DFT results

r2SCAN+rVV10 run on La2SiO5(010) on bcc W(100) (remark: an idealized interface; this method failed its lab check) finished: relaxed-ion inverse interface capacitance = -1.6 m²/F, additional equivalent oxide thickness (EOT) including ionic relaxation = -0.5 angstrom
r2SCAN+rVV10 run on rhombohedral LaAlO3(01-12) on Ni(100) (remark: an idealized interface; this method failed its lab check) finished: relaxed-ion inverse interface capacitance = 2.0 m²/F, additional equivalent oxide thickness (EOT) including ionic relaxation = 0.7 angstrom
r2SCAN+rVV10 run on SrHfO3(001) on Ni(110) (remark: an idealized interface; this method failed its lab check) finished: relaxed-ion inverse interface capacitance = -0.8 m²/F, additional equivalent oxide thickness (EOT) including ionic relaxation = -0.3 angstrom
r2SCAN+rVV10 run on tetragonal HfO2(001) on WN(10-12), which rearranged (remark: an idealized interface; this method failed its lab check) finished: relaxed-ion inverse interface capacitance = 0.0 m²/F, additional equivalent oxide thickness (EOT) including ionic relaxation = 0.0 angstrom
r2SCAN+rVV10 run on cubic ZrO2(111) (distorted by relaxation) on Pt(111), which rearranged (remark: it rests on a soft mode; an idealized interface; this method failed its lab check) finished: relaxed-ion inverse interface capacitance = 0.8 m²/F, additional equivalent oxide thickness (EOT) including ionic relaxation = 0.3 angstrom
r2SCAN+rVV10 run on YAlO3(001) on Mo(110) (remark: an idealized interface; this method failed its lab check) finished: relaxed-ion inverse interface capacitance = -0.5 m²/F, additional equivalent oxide thickness (EOT) including ionic relaxation = -0.2 angstrom
r2SCAN+rVV10 run on monoclinic HfZrO4(102) on Ag(111) (remark: an idealized interface; this method failed its lab check) finished: relaxed-ion inverse interface capacitance = 0.8 m²/F, additional equivalent oxide thickness (EOT) including ionic relaxation = 0.3 angstrom
r2SCAN+rVV10 run on SiO2(101) (P4_12_12) on ML ZrS2 (remark: an idealized interface; this method failed its lab check) finished: relaxed-ion inverse interface capacitance = 0.6 m²/F, additional equivalent oxide thickness (EOT) including ionic relaxation = 0.2 angstrom
r2SCAN+rVV10 run on cubic ZrO2(110) (distorted by relaxation) on IrO2(100) (remark: it rests on a soft mode; an idealized interface; this method failed its lab check) finished: relaxed-ion inverse interface capacitance = 1.1 m²/F, additional equivalent oxide thickness (EOT) including ionic relaxation = 0.4 angstrom
r2SCAN+rVV10 run on BaF2(111) on graphene (remark: an idealized interface; this method failed its lab check) finished: relaxed-ion inverse interface capacitance = 4.8 m²/F, additional equivalent oxide thickness (EOT) including ionic relaxation = 1.7 angstrom
r2SCAN+rVV10 run on Pmc21 AlGaN2(100) on P42/mnm MoO2(101) (remark: an idealized interface; this method failed its lab check) finished: relaxed-ion inverse interface capacitance = -0.6 m²/F, additional equivalent oxide thickness (EOT) including ionic relaxation = -0.2 angstrom
r2SCAN+rVV10 run on P42/mnm MgF2(110) on Fm-3m Al(100) (remark: an idealized interface; this method failed its lab check) finished: relaxed-ion inverse interface capacitance = -2.4 m²/F, additional equivalent oxide thickness (EOT) including ionic relaxation = -0.8 angstrom
r2SCAN+rVV10 run on triclinic HfZrO4(101) on TiAl(001), which rearranged (remark: an idealized interface; this method failed its lab check) finished: relaxed-ion inverse interface capacitance = -0.5 m²/F, additional equivalent oxide thickness (EOT) including ionic relaxation = -0.2 angstrom
r2SCAN+rVV10 run on c-BN(110) on Pd(100) (remark: an idealized interface; this method failed its lab check) finished: relaxed-ion inverse interface capacitance = -1.6 m²/F, additional equivalent oxide thickness (EOT) including ionic relaxation = -0.5 angstrom
r2SCAN+rVV10 run on c-BN(110) on Pt(100) (remark: an idealized interface; this method failed its lab check) finished: relaxed-ion inverse interface capacitance = -1.4 m²/F, additional equivalent oxide thickness (EOT) including ionic relaxation = -0.5 angstrom
r2SCAN+rVV10 run on HfO2(010) (Pbca) on TaC(100) (remark: an idealized interface; this method failed its lab check) finished: relaxed-ion inverse interface capacitance = -0.3 m²/F, additional equivalent oxide thickness (EOT) including ionic relaxation = -0.1 angstrom
r2SCAN+rVV10 run on SrF2(111) on ML MoS2 (remark: an idealized interface; this method failed its lab check) finished: relaxed-ion inverse interface capacitance = 6.3 m²/F, additional equivalent oxide thickness (EOT) including ionic relaxation = 2.2 angstrom
r2SCAN+rVV10 run on tetragonal HfO2(001) (distorted by relaxation) on tetragonal MoO2(001) (remark: an idealized interface; this method failed its lab check) finished: relaxed-ion inverse interface capacitance = 2.6 m²/F, additional equivalent oxide thickness (EOT) including ionic relaxation = 0.9 angstrom
r2SCAN+rVV10 run on Fm-3m BaF2(110) on Im-3m Fe(110) (remark: an idealized interface; this method failed its lab check) finished: relaxed-ion inverse interface capacitance = -1.6 m²/F, additional equivalent oxide thickness (EOT) including ionic relaxation = -0.6 angstrom
r2SCAN+rVV10 run on Cm ScAl3N4(010) on P63/mmc Ti(10-11), which rearranged (remark: an idealized interface; this method failed its lab check) finished: relaxed-ion inverse interface capacitance = -1.3 m²/F, additional equivalent oxide thickness (EOT) including ionic relaxation = -0.5 angstrom
r2SCAN+rVV10 run on cubic LaAlO3(110) (distorted by relaxation) on Pd(110) (remark: an idealized interface; this method failed its lab check) finished: relaxed-ion inverse interface capacitance = 0.3 m²/F, additional equivalent oxide thickness (EOT) including ionic relaxation = 0.1 angstrom
r2SCAN+rVV10 run on BaF2(111) on ML GaSe (remark: an idealized interface; this method failed its lab check) finished: relaxed-ion inverse interface capacitance = 6.0 m²/F, additional equivalent oxide thickness (EOT) including ionic relaxation = 2.1 angstrom
r2SCAN+rVV10 run on trigonal GeO2(10-10) on Nb(110) (remark: an idealized interface; this method failed its lab check) finished: relaxed-ion inverse interface capacitance = -1.2 m²/F, additional equivalent oxide thickness (EOT) including ionic relaxation = -0.4 angstrom
r2SCAN+rVV10 run on rhombohedral Ga2O3(0001) on Ti(0001), which rearranged (remark: an idealized interface; this method failed its lab check) finished: relaxed-ion inverse interface capacitance = -0.1 m²/F, additional equivalent oxide thickness (EOT) including ionic relaxation = 0.0 angstrom
r2SCAN+rVV10 run on YScO3(100) on IrO2(100) (remark: an idealized interface; this method failed its lab check) finished: relaxed-ion inverse interface capacitance = 1.1 m²/F, additional equivalent oxide thickness (EOT) including ionic relaxation = 0.4 angstrom
r2SCAN+rVV10 run on P4/nmm LaOCl(001) on P63/mmc Ru(10-10) (remark: an idealized interface; this method failed its lab check) finished: relaxed-ion inverse interface capacitance = -0.6 m²/F, additional equivalent oxide thickness (EOT) including ionic relaxation = -0.2 angstrom
r2SCAN+rVV10 run on Zr3GeO8(101) on Pt(111) (remark: an idealized interface; this method failed its lab check) finished: relaxed-ion inverse interface capacitance = 1.1 m²/F, additional equivalent oxide thickness (EOT) including ionic relaxation = 0.4 angstrom
r2SCAN+rVV10 run on MgAl2O4(100) on Au(100) (remark: an idealized interface; this method failed its lab check) finished: relaxed-ion inverse interface capacitance = -1.5 m²/F, additional equivalent oxide thickness (EOT) including ionic relaxation = -0.5 angstrom
r2SCAN+rVV10 run on YScO3(100) on Mo(110) (remark: an idealized interface; this method failed its lab check) finished: relaxed-ion inverse interface capacitance = -1.2 m²/F, additional equivalent oxide thickness (EOT) including ionic relaxation = -0.4 angstrom
r2SCAN+rVV10 run on P4/nmm LaOF(101) on monolayer InSe (remark: an idealized interface; this method failed its lab check) finished: relaxed-ion inverse interface capacitance = 4.7 m²/F, additional equivalent oxide thickness (EOT) including ionic relaxation = 1.6 angstrom
r2SCAN+rVV10 run on MgO(100) on Cu(111) (remark: an idealized interface; this method failed its lab check) finished: relaxed-ion inverse interface capacitance = -2.1 m²/F, additional equivalent oxide thickness (EOT) including ionic relaxation = -0.7 angstrom
r2SCAN+rVV10 run on CaF2(110) on Ir(110) (remark: an idealized interface; this method failed its lab check) finished: relaxed-ion inverse interface capacitance = 0.1 m²/F, additional equivalent oxide thickness (EOT) including ionic relaxation = 0.0 angstrom